First-principles data

wurtzite GaN (space group P63mc), Mn on Ga's site next to a vacancy of Ga, charge -2, spin 3/2, about Cs symmetry, nucleus: Mn with 4 N at 1.72 to 1.99 Å, part of the defect and with the most spin / r2SCAN on HSE06 geometries (remark: transition-metal guests' couplings missed their lab check; may be spin-contaminated; the orbital term is left out, and may be large) / ⁵⁵Mn Fermi contact parameter -72.8 MHz / A_aniso(⁵⁵Mn) (A∥ = A_iso + 2A_aniso) -50.9 MHz
reaction Ni(tmeda)(C2H5)Cl* + H* → Ni(tmeda)Cl* + C2H6* on Al-terminated NiAl(100), tmeda: tetramethylethylenediamine / harmonic transition-state theory on r2SCAN+rVV10//rev-vdW-DF2 (remark: the same calculation in rev-vdW-DF2 missed its lab check on barriers; an earlier saddle may be higher) / log10 of the reverse reaction rate per site in s⁻¹ at unit coverages and 300 °C -5.0